{"formula": "Fe₂Ni₃Pt₃", "sg": "R-3m, rhombohedral", "xc": "r2SCAN", "volume [Å3/atom]": 13.1}
{"formula": "LiCoCl₃", "sg": "R3c, rhombohedral", "xc": "r2SCAN", "volume [Å3/atom]": 18.8}